- thermal Ru ALD (Ru(cymene)(CHD) + N$_{2}$O) on Ru(0001), doses: 10 Pa for 2 s then 100 Pa for 10 s, with 5 s purges, chd: 1,3-cyclohexadiene, cymene: p-cymene: a mean-field microkinetic model on optB88-vdW//rev-vdW-DF2 (worse than guessing on published processes) (remark: this model missed its lab check; the model has no sink for the precursor's carbon, so any that stays limits growth) ALD window lower temperature limit, 50–400 °C scan 325 °C
- two-step (AB) thermal ALD of Ir on single-crystal Ir(111), A = IrCl(CO)$_{3}$, B = N$_{2}$H$_{4}$, doses: 10 Pa for 2 s then 100 Pa for 10 s, with 5 s purges: a mean-field microkinetic model on rev-vdW-DF2 (worse than guessing on published processes) (remark: this model missed its lab check; the model has no sink for the precursor's carbon, so any that stays limits growth) ALD window lower temperature limit, 50–400 °C scan 100 °C